{"compound": "tetragonal SrRhAl₅", "space_group": "P4/mmm", "method": "DFT (r2SCAN)", "volume [Å³/atom]": 19.3}
{"compound": "monoclinic K₂Be₃Se₄", "space_group": "P2/c", "method": "DFT (r2SCAN)", "volume [Å³/atom]": 21.8}
{"compound": "PuP5", "space_group": "P21/m", "method": "DFT (r2SCAN)", "volume [Å³/atom]": 19.5}
{"compound": "triclinic YbRh(CO₃)₂", "space_group": "P-1", "method": "DFT (r2SCAN)", "volume [Å³/atom]": 11.4}
{"compound": "orthorhombic BaPd₂Sb", "space_group": "Pmmn", "method": "r2SCAN+rVV10", "volume [Å³/atom]": 25.2}
{"compound": "BaCuBi3", "space_group": "Pmn21", "method": "r2SCAN+rVV10", "volume [Å³/atom]": 30.3}
{"compound": "tetragonal Ti₂TaZn₂", "space_group": "I4/mmm", "method": "DFT (r2SCAN)", "volume [Å³/atom]": 16.1}
{"compound": "monoclinic Sc₂OBr₂", "space_group": "C2/m", "method": "r2SCAN+rVV10", "volume [Å³/atom]": 21.6}
{"compound": "tetragonal Sc₂MoInC", "space_group": "P4/mmm", "method": "DFT (r2SCAN)", "volume [Å³/atom]": 17.2}
{"compound": "ZrNiPtZn", "space_group": "F-43m", "method": "DFT (r2SCAN)", "volume [Å³/atom]": 15.3}
{"compound": "rhombohedral Ga₄Bi₃As", "space_group": "R3m", "method": "r2SCAN+rVV10", "volume [Å³/atom]": 29.2}
{"compound": "Hg2NbCl5", "space_group": "I4mm", "method": "r2SCAN+rVV10", "volume [Å³/atom]": 28.3}
{"compound": "trigonal LiTlAl₂Br₈", "space_group": "P-3", "method": "r2SCAN+rVV10", "volume [Å³/atom]": 29.3}
{"compound": "tetragonal La₅Ni₂Si", "space_group": "I4/mcm", "method": "DFT (r2SCAN)", "volume [Å³/atom]": 26.4}
{"compound": "AgPd2O3", "space_group": "P-3m1", "method": "DFT (r2SCAN)", "volume [Å³/atom]": 13.3}
{"compound": "tetragonal CaTbMo₂O₈", "space_group": "I-4", "method": "r2SCAN+U", "volume [Å³/atom]": 12.7}